DFT results

compound, theory, singlet–triplet gap of the inserting species [kJ mol⁻¹]
insertion of B(OH) into the H3C–SiH3 bond, "CCSD(T) (Psi4, basis: def2-TZVPD)", 292.60